First-principles data

Compound  Symmetry  Case  Functional  Remark  Result
titanium nitride Ti2N  P4_2/mnm, tetragonal  antimony interstitial  RPBE on r2SCAN geometries  not checked against measurements  solution energy (against bulk Sb) 5.69 eV
intermetallic AuAl2  Fm-3m, cubic  iridium incorporated on the aluminum sublattice  optB86b-vdW on r2SCAN geometries  not checked against measurements  solution energy (against bulk Ir and bulk Al) 1.61 eV